[MACE-MPA-0+D3(BJ) (machine-learned potential)] YSc4InN6 in C2/m: cell volume per atom = 12 Å^3/atom
[EAM (force field)] tetragonal Ta₃W₂Pt₅ in No. 123, ε_biax = -2.25% in the (001) plane, all other strains zero (remark: doubtful: it relaxed to a cell whose proportions differ from the given one's by over 8%): strain energy per atom = 22.23 meV atom⁻¹, direction-averaged in-plane stress σip (positive for tension) = -10.35 GPa